amorphous InGaZnO4 with a low mass density of 5.53 g cm⁻³, O atom (bonded to 1 In, 1 Ga and 1 Zn; 2.77 Å from the defect) at an O vacancy holding one H (charge -1; as H on metal; the missing O was bonded to 3 In and 1 Ga; nearest metals Zn at 1.4 Å, In at 1.8 Å, In at 2.3 Å, Ga at 3.0 Å and Ga at 3.5 Å)
functional: LAK on r2SCAN geometries
remark: such values missed their lab check; a learned potential made the glass; metals trap two of the electrons, and in HSE06 such forms are almost never as stable as charge +1; includes a lasting rearrangement of the glass; the sign means little, as η is near 1
quadrupole coupling C_Q of ¹⁷O: -4.87 MHz